| crystal | system | functional | Zr-Cl distance (breaking bond) [Å] | Zr-Cl Mayer bond order (breaking bond) | Si-I distance (breaking bond) [Å] | Si-I Mayer bond order (breaking bond) | Zr-I distance (forming bond) [Å] | Zr-I Mayer bond order (forming bond) |
|---|---|---|---|---|---|---|---|---|
| transition state for the gas-phase ligand-exchange reaction ZrCl4 + SiH2I2 → ZrCl3I + SiH2ClI | singlet path | ωB97X-D3(BJ) | 2.59 | 0.53 | 2.73 | 0.63 | 2.81 | 0.73 |